- Al6Cu3Ni2Pt in P4mm, neutral Ni(Cu) defect (next to 8 Al, 5 Cu and 1 Ni), pure-element reservoirs, 48-atom supercell: OFR2 (remark: doubtful: it includes the strain energy of another functional's geometry) defect formation energy -1.08 eV
- Au2Pd6Zr in C2/m, neutral V(Zr) defect, pure-element reservoirs, 36-atom supercell: PBEsol defect formation energy 4.64 eV
- Ba2Cu5LaS6 in C2/m, neutral V(S) defect (3-fold site), pure-element reservoirs, 42-atom supercell: HSE06 (remark: doubtful: it includes the strain energy of another functional's geometry) defect formation energy 3.34 eV
- Zr3InC in C2/m, neutral Zr vacancy (14-fold site), 30-atom cell, from the pure elements: r²SCAN defect formation energy 2.63 eV